* BaAuNiSn2 [P4/nmm], (100) surface, 9.4 Å film: HISS+SOC (remark: doubtful: it includes the strain energy of another functional's geometry) surface energy 0.79 J/m2
* (11-20)-oriented SrPb2Te3 surface [P-3m1], 4.6-Å-thick slab: sX-LDA electron affinity 2.94 eV
* Hf4S7Se [Cm], two-dimensional crystal, thickness 1 layer: MACE-MPA-0+D3(BJ) (machine-learned potential) cleavage energy 0.40 J/m2
* Ag2Cd2Ga2TeSe5 [P1]: PET-OMat-S (machine-learned potential) volume 28.2 Å³/atom